[In(C₂H₄NO₂)(H₂O)₄]²⁺ complex in water, octahedral, singlet, ligand bound by 1 amine N and 1 carboxyl O; ligand, in any protonation state: glycinate by B3LYP-D4/C-PCM with 12 explicit outer waters => mean length of the In–O bonds to the ligand's carboxyl donors 2.182 Å, average In–N(amino) bond distance 2.250 Å, mean bond length ⟨In–Ow⟩ 2.205 Å, number of hydrogen bonds accepted from the solute by outer-shell water molecules 9, number of hydrogen bonds accepted from outer-sphere water molecules 1